Simulation summary

With r2SCAN+rVV10, we obtain for a PbZr₀.₅Ti₀.₅O₃(001) thin-film capacitor (polar tetragonal P4mm phase) with Ir-terminated IrAl(001) electrodes at zero bias (short circuit) (16 cation planes thick, ending in (Zr,Ti)O2 below and PbO above, ordered alloy, CsCl-type IrAl strained to fit the film, abrupt single-domain model, polarized toward the top interface, planes counted from the interface that the polarization points away from) (remark: not checked against measurements; the electrode is strained by up to 5.7%) an out-of-plane polar cation-anion offset in cation plane 1 of 0.33 Å, an out-of-plane polar cation-anion offset in cation plane 2 of 0.45 Å, an out-of-plane polar cation-anion offset in cation plane 3 of 0.36 Å, an out-of-plane polar cation-anion offset in cation plane 4 of 0.48 Å, an out-of-plane polar cation-anion offset in cation plane 5 of 0.36 Å and an out-of-plane polar cation-anion offset in cation plane 6 of 0.48 Å.
Calculations on the Pt(001)/P4mm-KNbO₃(001)/Pt(001) junction in short circuit (16 cation planes thick, ending in NbO₂ below and KO above, fcc Pt strained to fit the film, abrupt single-domain model, polarized toward the top interface, planes counted from the interface that the polarization points away from) with r2SCAN+rVV10 (remark: not checked against measurements) yield an out-of-plane polar cation-anion offset in cation plane 1 of 0.03 Å, an out-of-plane polar cation-anion offset in cation plane 2 of 0.13 Å, an out-of-plane polar cation-anion offset in cation plane 3 of 0.15 Å, an out-of-plane polar cation-anion offset in cation plane 4 of 0.11 Å, an out-of-plane polar cation-anion offset in cation plane 5 of 0.16 Å and an out-of-plane polar cation-anion offset in cation plane 6 of 0.11 Å.
With r2SCAN+rVV10, we obtain for a polar Pca2_1 HfO₂(001) slab between the Ti faces of two TiN(111) electrodes shorted together (8 cation planes thick, rock-salt TiN strained to fit the film, abrupt single-domain model, polarization counted from cubic fluorite, with 1/2 O added and 1/2 H added for each outermost cation at its top interface, polarized away from the top interface, planes counted from the interface that the polarization points away from) (remark: not checked against measurements) an out-of-plane polar cation-anion offset in cation plane 1 of 0.28 Å, an out-of-plane polar cation-anion offset in cation plane 2 of 0.28 Å, an out-of-plane polar cation-anion offset in cation plane 3 of 0.29 Å, an out-of-plane polar cation-anion offset in cation plane 4 of 0.29 Å, an out-of-plane polar cation-anion offset in cation plane 5 of 0.29 Å and an out-of-plane polar cation-anion offset in cation plane 6 of 0.29 Å.